Calculated properties

Q: What does HSE06@PBE give for the (110) zinc blende tin monocarbide surface (H-terminated 7.1 Å slab)?
A: The ionization energy is 5.0 eV.

Task: estimate the r2SCAN+D3(BJ)-ATM result for a sheet of β-InSe (P63/mmc) (2 layers).
Answer: ionization energy 5.9 eV

Q: What does PW91 give for the (10-10) w-indium mononitride surface (d_slab = 12.4 Å)?
A: The ionization energy is 5.1 eV.

Q: What does LDA give for the (11-20) surface of InGaAlAs3 (P3m1) (4.1 Å film)?
A: The ionization energy is 5.5 eV.

Task: estimate the HSE06 result for the (010) surface of Hg2Zn3S4Se (Imm2) (7.9 Å film).
Answer: ionization energy 5.8 eV

Task: estimate the PBE result for the (010) monoclinic AlBN2 surface (Cm) (d_slab = 4.0 Å).
Answer: ionization energy 4.8 eV

Task: estimate the HSE06@PBE result for the (100) surface of InGaP2 (Pmn21) (8.0 Å film).
Answer: ionization energy 5.9 eV

Task: estimate the r²SCAN result for the (110) tetragonal ordered Sc0.5Al0.5N surface (P4/mmm) (d_slab = 12.9 Å).
Answer: ionization energy 3.7 eV

Q: What does PBE+D3(BJ) give for the (11-20) surface of In2PAs (R3m) (4.2 Å film)?
A: The ionization energy is 5.2 eV.

Task: estimate the PW91 result for the (110) orthorhombic ordered Ge0.5Si0.5O2 surface (C222_1) (d_slab = 14.9 Å).
Answer: ionization energy 8.0 eV

Task: estimate the TPSS result for the (100) monoclinic InSc5N6 surface (C2/m) (d_slab = 14.3 Å).
Answer: ionization energy 3.3 eV

Q: What does PBE give for the (001) tetragonal gamma-lithium aluminium oxide surface (d_slab = 6.3 Å)?
A: The ionization energy is 6.3 eV.

Q: What does HSE06@PBE give for the (11-20) surface of CdZnSeTe (P3m1) (8.7 Å film)?
A: The ionization energy is 6.1 eV.

Q: What does r2SCAN+D3(BJ) give for a two-dimensional crystal of BiSbSeTe2?
A: The ionization energy is 5.2 eV.

Q: What does PBE+D3(BJ) give for a two-dimensional crystal of rhombohedral BiSbSe2Te (R-3m) (layer count 1)?
A: The ionization energy is 5.6 eV.

Q: What does PW91 give for the (010) orthorhombic SnSi5 surface (Imm2) (H-terminated 11.9 Å slab)?
A: The ionization energy is 4.4 eV.